We ran PBEsol on AlGa₂N₃ (Cc) (uniaxial ε_[100] = -1.5%, ε_⊥ = 0) and found that its CBM effective mass is 0.22 m₀.
We ran GLLB-SC on rutile HfO2 (P42/mnm) (+3% uniaxial strain along [110], other dimensions held) and found that its CBM effective mass is 0.84 m₀.
We ran rSCAN on stannite-type Cu₂ZnSiS₄ and found that its CBM effective mass is 0.25 m₀.
We ran r2SCAN on ordered Hf₀.₅Zr₀.₅O₂ (Pc) (remark: doubtful) and found that its CBM effective mass is 1.97 m₀.
When Sc₅AlN₆ (P-6m2) is calculated with PBE, the CBM effective mass is 0.45 m₀.
When beta-Si3N4 (P63/m) is calculated with PBE, the CBM effective mass is 0.49 m₀. Measurements on Si3N4 (amorphous) find an electron mass of 0.5 m_e (film, approximate value).
We ran PBE+D3(BJ) on ordered SnS₀.₂₅Se₁.₇₅ (Pm) (remark: doubtful) and found that its CBM effective mass is 0.27 m₀.
When Mg₂Hg₂Se₃Te (Pm) is calculated with PBE, the CBM effective mass is 0.07 m₀.
When MnAl2O4 spinel (Fd-3m) is calculated with r2SCAN, the CBM effective mass is 0.38 m₀.
When SrCaAsI (Pmm2) ((001)-plane biaxial strain: +1%, cell clamped out of plane) is calculated with optB88-vdW, the CBM effective mass is 0.27 m₀.
We ran SCAN on MgAl₂SnO₆ (R32) (under 8 GPa pressure) and found that its CBM effective mass is 0.38 m₀.
We ran PBE on ordered Sn₀.₇₅Ge₀.₂₅O₂ (Cmmm) (uniaxial ε_[001] = -3%, ε_⊥ = 0) and found that its CBM effective mass is 0.20 m₀.